Computed values

crystal; system; method; remark; result
the reaction SiCl2* → SiCl* + Cl* on Si-terminated Mo3Si(110) precovered with 8.9 C per nm²; 1.35 nm² cell; harmonic transition-state theory on optB88-vdW//rev-vdW-DF2; "the same calculation in rev-vdW-DF2 missed its lab check on clean surfaces' barriers; the surface itself rearranges; an adsorbed state may be short-lived; the saddle has no imaginary mode on a rigid slab; may include a further rebuilding of the surface"; "log10(kf/s⁻¹) at 200 °C 8.9; log10(kf/s⁻¹) at 300 °C 9.6; log10(kf/s⁻¹) at 400 °C 10.1"
the reaction Ru(acac)2(CO)2* → Ru(CH3C(O)CHC(CH2)O)(acac)(CO)2* + H* on Ru(0001) precovered with 5.7 NH per nm²; 1.59 nm² cell, acac: acetylacetonate; harmonic transition-state theory on rev-vdW-DF2; "this method missed its lab check on clean surfaces' barriers; may be too fast, as any rise to the separated fragments isn't counted"; "log10(kf/s⁻¹) at 200 °C 12.3; log10(kf/s⁻¹) at 300 °C 12.4; log10(kf/s⁻¹) at 400 °C 12.5"
the reaction CH3CH2CH2CH3* → CH3CH2CH2CH2* + H* on Si/Ti-terminated C54-TiSi2(131) (axes a < b < c); -; harmonic transition-state theory on optB88-vdW//rev-vdW-DF2; "the same calculation in rev-vdW-DF2 missed its lab check on barriers; the barrier may be too low, as DFT didn't follow the whole path"; "log10(kf/s⁻¹) at 200 °C 5.2; log10(kf/s⁻¹) at 300 °C 6.5; log10(kf/s⁻¹) at 400 °C 7.4; log10 of the reverse reaction rate per site in s⁻¹ at unit coverages and 300 °C 8.2; log10 of the fraction of gas-phase collisions with the surface that lead to reaction at 300 °C -3.5"
the reaction Ni(CH2CHCH2)(Cp)* → Ni(CH2CHCH2)* + (Cp)* on Al/Ni-terminated NiAl(110) precovered with 12.8 Al per nm²; 0.94 nm² cell; harmonic transition-state theory on r2SCAN+rVV10//rev-vdW-DF2; "the same calculation in rev-vdW-DF2 missed its lab check on clean surfaces' barriers; the surface itself rearranges; the barrier may be far too high, as the path may not begin at the reactant's lowest pose; the saddle has no imaginary mode on a rigid slab; DFT didn't follow the whole path"; "log10(kf/s⁻¹) at 200 °C -0.5; log10(kf/s⁻¹) at 300 °C 1.7; log10(kf/s⁻¹) at 400 °C 3.2; log10 of the reverse reaction rate per site in s⁻¹ at unit coverages and 300 °C -9.1"